Simulation summary

formula & system & method & remark & result \\
\hline
Ti(NMe2)4 adsorbed on bare CoSi2(111), ending in a Si-Co-Si trilayer & coverage 0.91 per nm², intact & vdW-DF2 & - & min. d(N–Si), adsorbate N to surface Si 1.90 Å \\
NH2 adsorbed on Si-terminated tetragonal MoSi2(112) precovered with 16.9 Si per nm² & 1.24 nm² cell & rev-vdW-DF2 & the surface itself rearranges; the layer rearranges into a lower form than its reference; the layer has a lower arrangement that the search missed & minimum bond length from adsorbed-species nitrogen to surface silicon 1.73 Å; d_N–H of the adsorbed species 1.02 Å \\
Zr(NMe2)4 adsorbed on bare NiSi(010), in the setting Pnma, whose b is the shortest axis & associative (non-dissociative) adsorption at 0.44 nm⁻² & vdW-DF2 & partly dissociated, with a bond stretched by over 18%; the thin slab distorts; the surface is metastable, as it has a lower form & min. d(N–Si), adsorbate N to surface Si 1.91 Å \\
trisilylamine adsorbed on dried amorphous SiO2, with strained, exposed Si and 1.4 free OH per nm² & coverage 0.69 per nm², intact & r2SCAN+rVV10 & one small patch, and a learned potential made the glass; the surface is metastable, as it has a lower form; at best metastable, as a reacted form is lower in r2SCAN+rVV10 & min. d(N–Si), adsorbate N to surface Si 1.90 Å; largest Δr(Si–N) upon adsorption 0.103 Å; largest Δr(Si–H) upon adsorption -0.017 Å \\
SiH$_2$N(CH$_3$)$_2$/Mo$_3$Si(110) (Si-terminated) & - & rev-vdW-DF2 & - & minimum bond length from adsorbed-species nitrogen to surface silicon 1.96 Å; minimum bond length from adsorbed-species silicon to surface molybdenum 2.48 Å; minimum Si-Si bond length between adsorbate and surface 2.58 Å; minimum bond length from adsorbed-species hydrogen to surface molybdenum 1.85 Å; d_C–N of the adsorbed species 1.48 Å; d_N–Si of the adsorbed species 1.92 Å \\
SiClN(CH$_3$)$_2$ surface species on an WSi$_2$(112) slab (tetragonal, Si-terminated) & - & rev-vdW-DF2 & - & minimum bond length from adsorbed-species nitrogen to surface silicon 1.97 Å; minimum Si-Si bond length between adsorbate and surface 2.30 Å; minimum bond length from adsorbed-species silicon to surface tungsten 2.45 Å; d_C–N of the adsorbed species 1.49 Å; d_N–Si of the adsorbed species 1.87 Å; d_Si–Cl of the adsorbed species 2.10 Å \\
SiHN(C(CH$_3$)(NCH$_3$))(CH$_3$)/Si-terminated NiSi$_2$(111) & - & rev-vdW-DF2 & - & minimum bond length from adsorbed-species nitrogen to surface silicon 1.89 Å; minimum bond length from adsorbed-species silicon to surface nickel 2.24 Å; minimum Si-Si bond length between adsorbate and surface 2.29 Å; maximum C-N bond length within the adsorbate 1.47 Å; d(C–C) in the adsorbate 1.50 Å; d_N–Si of the adsorbed species 1.82 Å \\
NH/C54-TiSi$_2$(131) (Si/Ti-terminated, axis convention a < b < c) & - & rev-vdW-DF2 & - & minimum bond length from adsorbed-species nitrogen to surface silicon 1.77 Å; minimum bond length from adsorbed-species nitrogen to surface titanium 2.11 Å; d_N–H of the adsorbed species 1.02 Å \\